According to r2SCAN, a neutral O interstitial in Co5Ge (space group Cmmm) (36-atom cell) has a largest displacement of a host atom of 0.276 Å.
According to PBEsol, a neutral H interstitial in AgVF6 (space group C2/m) (32-atom cell) has a largest displacement of a host atom of 0.700 Å.
According to r2SCAN, a neutral O interstitial in HfGeO4 (space group P21212) (24-atom cell) has a largest displacement of a host atom of 0.567 Å.
According to r2SCAN, a neutral lithium interstitial in palladinite (OPd) (32-atom host supercell) has a largest displacement of a host atom of 0.138 Å.
At the r2SCAN level, a neutral arsenic self-interstitial in AsCrSe (space group Pca2₁) (24-atom host supercell) shows a largest displacement of a host atom of 1.748 Å.
At the PBEsol level, a neutral oxygen self-interstitial in LaO₃Ti (space group R3̄c) (30-atom host supercell) shows a largest displacement of a host atom of 0.798 Å.
According to PBEsol, a neutral hydrogen interstitial in Al₇As₄Sb₃ (space group Imm2) (70-atom host supercell) has a largest displacement of a host atom of 0.403 Å.
According to r2SCAN, a neutral hydrogen interstitial in Au₁₄InPd (space group Amm2) (32-atom host supercell) has a largest displacement of a host atom of 0.150 Å.